DFT results

Al2ScInN4 (No. 99)
functional: r2SCAN meta-GGA
volume per atom: 10 Å3/atom

rock-salt rubidium iodide (No. 225), at 4 GPa
functional: DFT (PBE)
electron effective mass: 0.48 m_0
experiment: RbI (Fm-3m) at ambient pressure: electron mass 0.72 m_e (polaron mass, low temperature, cyclotron resonance)